Calculated properties

EtNH2 adsorbed on bare W(110), coverage 0.88 per nm², intact
functional: rev-vdW-DF2
shortest N_ads–W_surf bond distance: 2.28 Å